Computed values

Crystal; Symmetry; Theory; Line resistivity at 8 nm linewidth and 300 K (square cross-section, r2SCAN) [μΩ·cm]
CrB-type VB; -; DFT (r2SCAN); 22.2
Zr2AlN; P6_3/mmc, hexagonal; DFT (r2SCAN); 37.4